We ran DD-RSH-CAM on an interstitial molybdenum atom (Mo(i)) in InAl7N8 (indium aluminum nitride) (Cm) (atomically ordered alloy) (remark: a lower state may be missing; less sure for a partly filled d or f shell; a charge may not be stable; an unsure finite-size correction; this method missed its lab check) and found that its (+5/+4) transition level above the valence band is 0.16 eV and its (+5/+4) transition level below the conduction band is 5.06 eV. We ran DD-RSH-CAM on an interstitial lithium atom (Li(i)) in polar orthorhombic ZrO2 (remark: the carriers may be the host's own; a lower state may be missing; this method missed its lab check) and found that its (+1/0) donor level above the valence band is 5.63 eV and its (+1/0) donor level below the conduction band is 0.83 eV. We ran DFT-r2SCAN on interstitial Fe in β-Si3N4 (P63/m) (net spin 3 μB at charge -1 and 2 μB at charge -2, in a metastable form at charge -2) (remark: this method missed its lab check) and found that its (-1/-2) double acceptor level above the valence band is 4.21 eV and its (-1/-2) double acceptor level below the conduction band is 0.78 eV. We ran r2SCAN+rVV10 on O on N's site in free-standing monolayer h-BN (remark: such values missed their lab check) and found that its (+1/0) donor level above the valence band is 3.36 eV and its (+1/0) transition level referenced to vacuum is -2.68 eV. When an interstitial tantalum atom (Ta(i)) in 2H-WSe2 (P6_3/mmc) is calculated with DD-RSH-CAM (remark: a lower state may be missing; spin-orbit coupling matters here, and is left out; a less sure level; less sure for a partly filled d or f shell; a charge may not be stable; this method missed its lab check), the (0/-2) transition level above the valence band is 1.35 eV and the (0/-2) transition level below the conduction band is 0.16 eV. When an interstitial titanium atom (Ti(i)) in GaN (gallium nitride) (total magnetic moment 0 μB for q = +4 and 1 μB for q = +3) is calculated with DD-r2SCAN (remark: an unsure charge correction), the (+4/+3) transition level above the valence band is 0.85 eV and the (+4/+3) transition level below the conduction band is 2.84 eV. When a barium dopant on a hafnium site (BaHf) in monoclinic HfO2 (total magnetic moment 1 μB for q = -1 and 0 μB for q = -2) is calculated with DD-r2SCAN (remark: one charge is never the lowest (negative U)), the (-1/-2) double acceptor level above the valence band is 2.01 eV and the (-1/-2) double acceptor level below the conduction band is 4.57 eV. We ran DFT-r2SCAN on an extra Cu atom in amorphous SiO2 of ordinary density, built by bond switching (mean over cells' lowest sites) (remark: not checked against measurements; the glass is a bond-switching model) and found that its (+2/+1) double donor level above the valence band is 0.48 eV and its (+1/-1) transition level above the valence band is 4.30 eV. We ran DFT-HSE06 on a ruthenium dopant on an aluminum site (RuAl) in alpha-Al2O3 (R-3c) (total magnetic moment 0 μB for q = -1 and 1 μB for q = -2) (remark: one charge is never the lowest (negative U)) and found that its (-1/-2) double acceptor level above the valence band is 7.83 eV and its (-1/-2) double acceptor level below the conduction band is 0.29 eV. We ran dielectric-dependent range-separated hybrid r2SCAN on Te-site Si in free-standing 2H-MoTe2 single layer (remark: such values missed their lab check) and found that its (0/-1) acceptor level above the valence band is 1.48 eV, its (0/-1) acceptor level below the conduction band is 0.42 eV and its (0/-1) transition level referenced to vacuum is -3.92 eV. When Mn on Y's site in cubic Y2O3 (Ia-3) (in its lowest form at each charge) is calculated with DFT-HSE06 (remark: not checked against measurements), the (0/-1) acceptor level above the valence band is 2.75 eV, the pressure coefficient of the (0/-1) charge transition level with respect to the valence band edge is 52 meV/GPa and the pressure coefficient of the energy separation from the (0/-1) level up to the CBM is -23 meV/GPa. We ran DFT-r2SCAN on a substitutional nitrogen impurity (N_O) in an amorphous oxide of In and Zn in the atomic ratio 5:1 (O site, d(O–Zn) = 1.97, 2.01 Å and d(O–In) = 2.16, 2.18 Å in the pristine structure) (remark: a learned potential made the glass; not checked against measurements, and a related check on crystals missed; one site in one model; in a larger cell the conduction band may take its electrons) and found that its (+1/-1) transition level above the valence band is 0.47 eV.